Computed values

| Crystal | Symmetry | Method | Result |
|---|---|---|---|
| EuSi2 (europium disilicide) | I41/amd | r²SCAN | largest local moment 6.73 μ_B; saturation magnetization 0.00 T; abs((N_↑ − N_↓)/(N_↑ + N_↓)) at EF 0.0 %; energy gain of the FM state over the most stable alternative spin configuration -7 meV per magnetic atom |
| NaTl2MoF6 | Fm-3m | r2SCANh | largest local moment 1.71 μ_B; saturation magnetization 0.22 T; energy gain of the FM state over the most stable alternative spin configuration 0.0 meV per magnetic atom |
| YMnGa | Amm2 | r²SCAN | largest local moment 3.91 μ_B; saturation magnetization 0.19 T; abs((N_↑ − N_↓)/(N_↑ + N_↓)) at EF 79 %; energy gain of the FM state over the most stable alternative spin configuration -183.9 meV per magnetic atom |
| MnAuF6 | P-1 | r2SCAN+U | largest local moment 3.17 μ_B; saturation magnetization 0.00 T; energy gain of the FM state over the most stable alternative spin configuration -6 meV per magnetic atom |